Simulation summary

Rb5LiO2Se [P4/mmm] by r2SCAN+rVV10 -> calculated least direct gap 1.10 eV
ScAg2 [Cmcm] by r²SCAN -> resistivity times mean free path along worst axis 21.3 ×10⁻¹⁶ Ω m²
ScZr6N8 [Fm-3m] by r²SCAN -> bulk modulus 239 GPa
HoMn2Ge2 [I4/mmm] by r²SCAN -> states at the Fermi level 0.50 per eV per atom